Computed values

1. glassy InGaZnO4, O atom (bonded to 2 In and 1 Ga; 2.78 Å from the defect) at interstitial H (charge -1; as H on metal; nearest metals Ga at 1.6 Å, In at 2.1 Å, In at 2.7 Å, Zn at 3.3 Å and In at 3.4 Å): LAK on r2SCAN geometries (remark: such values missed their lab check; a learned potential made the glass; usually not the lowest form at this charge) C_Q(¹⁷O) 4.07 MHz